Computed values

| formula | symmetry | functional | result |
|---|---|---|---|
| PdPtZn | Cmcm | DFT (r2SCAN) | number of 4d electrons per palladium atom in filled states 9.4; occupied Pd 4d band center relative to the Fermi level -2.78 eV; number of 5d electrons per platinum atom in filled states 9.2; occupied Pt 5d band center relative to the Fermi level -2.89 eV; number of 3d electrons per zinc atom in filled states 10; occupied Zn 3d band center relative to the Fermi level -7.18 eV |
| Co1 La3 Mg1 | #12 | DFT (r2SCAN) | number of 5d electrons per lanthanum atom in filled states 2.4; occupied La 5d band center relative to the Fermi level -1.40 eV; number of 4f electrons per lanthanum atom in filled states 0.2; occupied La 4f band center relative to the Fermi level -1.20 eV; number of 3d electrons per cobalt atom in filled states 7.9; occupied Co 3d band center relative to the Fermi level -1.72 eV |
| Na4 Np1 O5 | #87 | r²SCAN+U | number of 6d electrons per neptunium atom in filled states 1.8; occupied Np 6d band center relative to the valence band maximum -2.82 eV; number of 5f electrons per neptunium atom in filled states 3.6; occupied Np 5f band center relative to the valence band maximum -1.07 eV; number of 2p electrons per oxygen atom in filled states 4.8; occupied O 2p band center relative to the valence band maximum -1.68 eV |
| Hf1 Os1 P1 | #189 | DFT (r2SCAN) | number of 5d electrons per hafnium atom in filled states 3.2; occupied Hf 5d band center relative to the Fermi level -3.58 eV; number of 5d electrons per osmium atom in filled states 7.0; occupied Os 5d band center relative to the Fermi level -3.26 eV; number of 3p electrons per phosphorus atom in filled states 3.5; occupied P 3p band center relative to the Fermi level -5.73 eV |
| Ac1 Ge1 O6 Ru1 | #163 | DFT (r2SCAN) | number of 6d electrons per actinium atom in filled states 0.9; occupied Ac 6d band center relative to the valence band maximum -3.37 eV; number of 5f electrons per actinium atom in filled states 0.4; occupied Ac 5f band center relative to the valence band maximum -2.74 eV; number of 4s electrons per germanium atom in filled states 0.6; occupied Ge 4s band center relative to the valence band maximum -7.47 eV |
| As1 Bi1 Sc4 Te2 | #10 | DFT (r2SCAN) | number of 5p electrons per tellurium atom in filled states 4.7; occupied Te 5p band center relative to the Fermi level -4.13 eV |
| F6 K2 Sn1 Zn1 | #148 | DFT (r2SCAN) | number of 3p electrons per potassium atom in filled states 6.0; occupied K 3p band center relative to the valence band maximum -12.78 eV; number of 3d electrons per zinc atom in filled states 10; occupied Zn 3d band center relative to the valence band maximum -4.76 eV; number of 5s electrons per tin atom in filled states 1.8; occupied Sn 5s band center relative to the valence band maximum -3.67 eV |
| P2 Sc3 Se1 | #139 | DFT (r2SCAN) | number of 3d electrons per scandium atom in filled states 1.8; occupied Sc 3d band center relative to the Fermi level -3.35 eV; number of 3p electrons per phosphorus atom in filled states 4.1; occupied P 3p band center relative to the Fermi level -3.22 eV; number of 4p electrons per selenium atom in filled states 4.7; occupied Se 4p band center relative to the Fermi level -5.03 eV |
| Ba1 Mo2 O8 Zn1 | #164 | DFT (r2SCAN) | number of 2p electrons per oxygen atom in filled states 4.9; occupied O 2p band center relative to the valence band maximum -1.87 eV |
| Mg16ZnAl12 | Cm | DFT (r2SCAN) | number of 3d electrons per zinc atom in filled states 10; occupied Zn 3d band center relative to the Fermi level -7.68 eV; number of 3p electrons per aluminum atom in filled states 3.0; occupied Al 3p band center relative to the Fermi level -3.28 eV |
| La2 Mn1 N5 Ta1 | #36 | DFT (r2SCAN) | number of 5d electrons per lanthanum atom in filled states 1.4; occupied La 5d band center relative to the Fermi level -3.96 eV; number of 4f electrons per lanthanum atom in filled states 0.2; occupied La 4f band center relative to the Fermi level -3.07 eV; number of 3d electrons per manganese atom in filled states 5.1; occupied Mn 3d band center relative to the Fermi level -4.20 eV |
| Ga1 Pd1 Pt14 | #38 | DFT (r2SCAN) | number of 4d electrons per palladium atom in filled states 9.3; occupied Pd 4d band center relative to the Fermi level -2.94 eV; number of 5d electrons per platinum atom in filled states 8.9; occupied Pt 5d band center relative to the Fermi level -3.37 eV; number of 4s electrons per gallium atom in filled states 1.2; occupied Ga 4s band center relative to the Fermi level -7.57 eV |
| Ag1 F6 Ir1 | #148 | DFT (r2SCAN) | number of 4d electrons per silver atom in filled states 9.8; occupied Ag 4d band center relative to the valence band maximum -1.33 eV; number of 5d electrons per iridium atom in filled states 6.1; occupied Ir 5d band center relative to the valence band maximum -4.52 eV; number of 2p electrons per fluorine atom in filled states 5.5; occupied F 2p band center relative to the valence band maximum -4.64 eV |
| Hf5 Sb2 Sn1 | #140 | DFT (r2SCAN) | number of 5d electrons per hafnium atom in filled states 3.2; occupied Hf 5d band center relative to the Fermi level -2.14 eV; number of 5s electrons per tin atom in filled states 1.2; occupied Sn 5s band center relative to the Fermi level -8.74 eV; number of 5p electrons per tin atom in filled states 3.0; occupied Sn 5p band center relative to the Fermi level -3.82 eV |
| C₁₆H₁₉IO₃S | #2 | r²SCAN+rVV10 | number of 3p electrons per sulfur atom in filled states 1.6; occupied S 3p band center relative to the valence band maximum -7.34 eV; number of 5p electrons per iodine atom in filled states 4.9; occupied I 5p band center relative to the valence band maximum -1.80 eV |
| P1 Pt3 Y2 | #69 | DFT (r2SCAN) | number of 4d electrons per yttrium atom in filled states 1.9; occupied Y 4d band center relative to the Fermi level -3.23 eV; number of 5d electrons per platinum atom in filled states 8.9; occupied Pt 5d band center relative to the Fermi level -3.71 eV; number of 3p electrons per phosphorus atom in filled states 3.7; occupied P 3p band center relative to the Fermi level -4.39 eV |
| C₁₅H₁₁MnN₁₂ | #2 | r²SCAN+rVV10 | number of 3d electrons per manganese atom in filled states 5.1; occupied Mn 3d band center relative to the valence band maximum -3.02 eV; number of 2p electrons per carbon atom in filled states 2.6; occupied C 2p band center relative to the valence band maximum -5.89 eV; number of 2p electrons per nitrogen atom in filled states 3.2; occupied N 2p band center relative to the valence band maximum -5.25 eV |
| C₂₃H₄₅N₃O₃ | #1 | r²SCAN+rVV10 | number of 2p electrons per nitrogen atom in filled states 3.8; occupied N 2p band center relative to the valence band maximum -4.81 eV |
| Cl6 Ho1 K2 Na1 | #14 | r²SCAN+rVV10 | number of 3p electrons per potassium atom in filled states 6.0; occupied K 3p band center relative to the valence band maximum -10.82 eV; number of 5d electrons per holmium atom in filled states 1.7; number of 3p electrons per chlorine atom in filled states 5.6; occupied Cl 3p band center relative to the valence band maximum -0.83 eV |
| V2Pd3Pt | Pmm2 | DFT (r2SCAN) | number of 3d electrons per vanadium atom in filled states 3.7; occupied V 3d band center relative to the Fermi level -1.86 eV; number of 4d electrons per palladium atom in filled states 9.2; occupied Pd 4d band center relative to the Fermi level -3.37 eV; number of 5d electrons per platinum atom in filled states 8.9; occupied Pt 5d band center relative to the Fermi level -3.76 eV |
| Am1 Bi1 O6 Sr2 | #14 | DFT (r2SCAN) | number of 5f electrons per americium atom in filled states 5.9; occupied Am 5f band center relative to the valence band maximum -1.33 eV; number of 2p electrons per oxygen atom in filled states 4.9; occupied O 2p band center relative to the valence band maximum -2.67 eV |
| Br2 Cd1 F2 K2 | #139 | r²SCAN+rVV10 | number of 3p electrons per potassium atom in filled states 6.0; occupied K 3p band center relative to the valence band maximum -11.42 eV; number of 4d electrons per cadmium atom in filled states 10; occupied Cd 4d band center relative to the valence band maximum -6.26 eV; number of 4p electrons per bromine atom in filled states 5.7; occupied Br 4p band center relative to the valence band maximum -0.68 eV |
| 1T-RhTe₂ | #164 | r²SCAN+rVV10 | number of 4d electrons per rhodium atom in filled states 8.4; occupied Rh 4d band center relative to the Fermi level -2.60 eV; number of 5s electrons per tellurium atom in filled states 1.8; occupied Te 5s band center relative to the Fermi level -11.49 eV; number of 5p electrons per tellurium atom in filled states 4.0; occupied Te 5p band center relative to the Fermi level -3.25 eV |
| Cu3 Mg1 Sc4 | #47 | DFT (r2SCAN) | number of 3d electrons per scandium atom in filled states 2.0; occupied Sc 3d band center relative to the Fermi level -1.60 eV; number of 3d electrons per copper atom in filled states 9.7; occupied Cu 3d band center relative to the Fermi level -3.24 eV |